Formula & Case & Functional & Remark & r(Si···Cl) of the scissile bond in the transition structure [angstrom] & Magnitude of the TS imaginary frequency with the slab atoms held fixed [cm-1] & net Bader charge of the adsorbate at the transition state [e] & ZPVE correction to the forward barrier height [eV] \\
\hline
SiCl4* → SiCl3* + Cl* on Ni/Si-terminated NiSi(111) with 1.9 (Cp) per nm² already adsorbed & supercell area of 1.54 nm² & rev-vdW-DF2 & the saddle is mainly another motion than the bond's breaking & 2.10 & 96 & -0.35 & -0.03 \\
elementary step SiCl4(ads) → SiCl3(ads) + Cl(ads) on CH2CHCH2-precovered (2.9 nm⁻²) δ-Ni2Si(100) with Ni termination, indexed in the b < a < c setting & supercell area of 1.05 nm² & rev-vdW-DF2 & the layer rearranges into a higher form than its reference, and a lower one may exist & 2.17 & 117 & -0.24 & -0.02 \\
SiH2Cl2(ads) → SiH2Cl(ads) + Cl(ads) on tetragonal WSi2(112) (Si termination, Cl precoverage 8.0 nm⁻²) & supercell area of 1.24 nm² & rev-vdW-DF2 & the layer has a lower arrangement that the search missed; the barrier may be too high, as the path starts above the reactants' lowest state; the surface itself rearranges; counts from the reactant's rearranged layer; the top may be too high, as its layer is in a higher form than the reactant's; may include a further rebuilding of the surface & 2.33 & 180 & -0.24 & -0.04 \\
reaction SiH3Cl* → SiH3* + Cl* on Si-terminated CoSi2(111) precovered with 2.7 Me-amd per nm² & 1.49 nm² cell, Me-amd: N,N'-dimethylacetamidinate & rev-vdW-DF2 & the layer has a lower arrangement that the search missed; the saddle is mainly another motion than the bond's breaking & 3.16 & 73 & -0.66 & -0.02 \\
the reaction Si2Cl6* → SiCl2SiCl3* + Cl* on Co/Si-terminated CoSi(100) precovered with 3.4 CO per nm² & 1.17 nm² cell & rev-vdW-DF2 & - & 2.46 & 76 & -0.58 & -0.01 \\
reaction Si2Cl6* → SiCl2SiCl3* + Cl* on Si-terminated PtSi(011) (axes b < a < c) precovered with 5.7 Cl per nm² & supercell area of 1.58 nm² & rev-vdW-DF2 & the surface itself rearranges; DFT didn't follow the whole path & 2.21 & 16 & -0.33 & -0.02 \\